crystal; case; theory; remark; static dielectric tensor component ε11 = ε22 at constant strain (3 ∥ c); static relative permittivity εr along c at constant strain
wz-GaN with a cation-site In concentration of 33.3%; (0001) epitaxial film, +3% biaxial strain, alloy modeled by one Ga32In16N48 SQS; PBEsol; not checked against measurements; 12.83; 13.66
wurtzite ZnO with Mg on 33.3% of the cation sites; (0001) film at -1% biaxial strain, one quasi-random Zn32Mg16O48 cell; r2SCAN+rVV10; not checked against measurements; 7.15; 7.96